compound, symmetry, case, functional, remark, result, measured
TaP, P-6m2, "(11-20) surface, 6.6 Å film", PBE, -, density of states within about 0.2 eV of the Fermi level 0.534 states/eV per atom, -
In5P2As2Sb, I-4m2, "(100) surface, 6.4 Å film", PBE, doubtful: it includes the strain energy of another functional's geometry, surface energy 0.51 J/m2, -
Co3Ni4Cu, P3m1, "Pd on the Ni site (PdNi) (site 4 of 4), 25% Pd substitution", r²SCAN, -, density of states within about 0.4 eV of the Fermi level 0.969 states/eV per atom; spin polarisation near the Fermi level -70.00 %; net spin moment of the cell 7.947 μB; largest spin moment on one atom 2.000 μB, -
In6TeS5, -, nanosheet, HSEsol, doubtful, ionization energy 6.89 eV, -
TiPtSi2, Pmn21, "(100) slab, 5.4 Å thick layer", PBE, -, density of states within about 0.2 eV of the Fermi level 0.949 states/eV per atom, -
romarchite (tin monoxide), -, "nanosheet, 4 monolayers", PBE+D3(BJ), -, ionization energy 4.20 eV, "SnO (P4/nmm): ionisation energy 4.65 eV (film, p-type, measured in air, photoelectron spectroscopy in air)"
Cu4SO, P-43m, -, PBE, -, volume 16.4 Å³/atom, -
ordered Hg0.5Zn0.5Se, R3m, "(11-20) slab, 10.4 Å thick layer", HSE06, -, theoretical smallest direct gap 1.709 eV, -